When Sr2V(PO4)3 (C2/c) is calculated with HSE06, the calculated least direct gap is 2.21 eV and the calculated band gap with spin-orbit coupling is 2.18 eV.